1. Bi3 Sb2 Se1 (P-3m1): DFT-LDA average volume per atom 29.6 Å³ per atom
2. K2CaCdSb2 (P-4m2), +1.2% uniaxial strain along [100]: hybrid DFT (HSE06) (remark: without LO-TO splitting) highest-frequency Γ mode without LO–TO splitting 207 cm^-1
3. ordered Sc0.5In0.5N (I41/amd), -0.75% biaxial strain in the (001) plane: revTPSS calculated smallest direct gap 1.667 eV
4. ordered Cd0.8Hg0.2Se (R3m): MACE-MPA-0+D3(BJ) (machine-learned potential) lowest optical phonon frequency at Γ (imaginary shown as negative) 16.85 cm^-1
5. Al1 Co2 Cu1 (Fm-3m): r2SCAN-L average volume per atom 11.3 Å³ per atom
6. Au3 Pt1 (C2/m), +2.4% biaxial strain in the (001) plane: optB88-vdW lowest optical phonon frequency at Γ (imaginary shown as negative) 44.52 cm^-1
7. MgScTiCSn (Pmmm), +1.5% uniaxial strain along [010]: SOGGA average volume per atom 16.6 Å³ per atom
8. Pd1 Ru1 Si2 Y1 (I-4m2): PET-OMat-S (machine-learned potential) elastic stiffness coefficient c44 77.44 GPa, Poisson's ratio (Hill) 0.267, vL (polycrystal) 5.967 km/s, isotropic aggregate VS 3.365 km/s, θD^el 435.5 K
9. fluorite-type SrCl2, +2.4% biaxial strain in the (111) plane: PET-OMat-S+D3(BJ) (machine-learned potential) strain energy per atom 4.447 meV per atom, average in-plane stress (tensile positive) 0.968 GPa
10. Au3CuAg2 (C2/m): EAM (force field) isotropic aggregate VS 1.562 km/s, θD^el 208.3 K
11. Ba3InN3 (P63/m): hybrid DFT (HSE06) calculated band-gap energy 1.07 eV
12. Hg2 S1 Se2 Zn1 (Cmc21): rev-vdW-DF2 (remark: doubtful: it includes the strain energy of another functional's geometry) E_f -0.36 eV atom⁻¹
13. As1 Ga2 In1 Sb2 (Imm2), +4.5% uniaxial strain along [001]: DFT (PBEsol) (remark: without LO-TO splitting) highest-frequency Γ mode without LO–TO splitting 222 cm^-1
14. As1 F6 O2 P1 (P-1), at 2 GPa: r2SCAN+D3(BJ) (remark: without LO-TO splitting) highest-frequency Γ mode without LO–TO splitting 1206 cm^-1
15. Nb3S3SeTe2 (Cm): DFT (PBEsol) density of states within about 0.2 eV of the Fermi energy 0.842 states/eV per atom
16. Co2 Ge2 Ni1 (R3m), -1.6% uniaxial strain along [11-20]: hybrid DFT (HSE06) calculated band-gap energy 0.00 eV
17. Al2 As1 Ga1 N2 (P3m1): DFT (PBEsol) (remark: without LO-TO splitting) highest-frequency Γ mode without LO–TO splitting 728 cm^-1
18. In1 N4 P1 Zn2 (I-4): DFT (PBEsol) lowest optical phonon frequency at Γ (imaginary shown as negative) 148.7 cm^-1, mean high-frequency relative permittivity 5.987, isotropically averaged refractive index n(λ → ∞) 2.447
19. hexagonal close-packed Ti, +5.4% shear strain between [0001] and [11-20]: HSE03 calculated band-gap energy 0.00 eV; vs lab value: unstrained Ti (P63/mmc): band gap = 0 eV (a metal, no gap)
20. Ga1 In1 N3 Sc1 (P3m1), at 3 GPa: hybrid DFT (HSE06) calculated smallest direct gap 3.000 eV
21. Hf1 O3 Zn1 (R-3): PET-MAD-S 1.6 (machine-learned potential) lowest optical phonon frequency at Γ (imaginary shown as negative) 114.1 cm^-1, isotropic average of the lattice thermal conductivity tensor at room temperature 4.663 W m-1 K-1, κph(300 K) perpendicular to the c axis 4.805 W m-1 K-1, lattice thermal conductivity in the c direction at room temperature 4.380 W m-1 K-1, average lattice thermal conductivity of the isotopically pure crystal at room temperature 4.683 W m-1 K-1
22. CaRuAl2 (P4/mmm): DFT (PBEsol) θD^el 477.8 K
23. Ag1 Hg2 Sc1 Se4 (I-42m), on the lattice of AgHg2AlSe4: GW (G0W0@HSE06) calculated band-gap energy 1.74 eV
24. HfSnSe2Te2 (C2/m): DFT-LDA (remark: doubtful: it includes the strain energy of another functional's geometry) E_f -0.57 eV atom⁻¹
25. Ca2 O1 Sb2 Zn2 (P63/mmc): DFT (PBEsol) (remark: doubtful: two programs disagree under PBEsol) mean high-frequency relative permittivity 11.94, isotropically averaged refractive index n(λ → ∞) 3.455
26. Hg1 Se1 Sn3 Te3 (Amm2): MS-PBEl average volume per atom 31.1 Å³ per atom
27. Bi3 Sb1 Se6 (Pm): HSE06+D3(BJ) (remark: doubtful: it includes the strain energy of another functional's geometry) ΔE_mix vs. R-3m Bi2Se3 and R-3m Sb2Se3 0.618 meV per atom
28. Au4 Ga3 Hf4 In1 (P-43m), at 4 GPa: r2SCAN+D3(BJ) average volume per atom 19.8 Å³ per atom
29. Br5 I3 Mg2 V2 (Cm): rVV10 (remark: not the ground state) average volume per atom 29.3 Å³ per atom
30. Hf3VCN2 (I4mm): DFT (PBEsol) lowest optical phonon frequency at Γ (imaginary shown as negative) 135.8 cm^-1, basal-plane ρe-ph at room temperature 61.13 micro-ohm cm, ρc (phonon-limited, 300 K) 82.28 micro-ohm cm, electron-phonon coupling constant λ 0.634, average distance an electron travels between collisions at room temperature 2.498 nm
31. As1 Ba1 Mn2 P1 (I4mm): M06-SX calculated band-gap energy 0.00 eV
32. B3 K1 S5 (P1), -2.4% uniaxial strain along [010]: DFT (PBEsol) calculated smallest direct gap 2.412 eV